{"compound": "VK₄P₂S₉", "space_group": "Pna2₁, #33", "method": "r²SCAN+rVV10", "centre of gravity of the occupied S 3p states with respect to the top of the valence band [eV]": -2.28}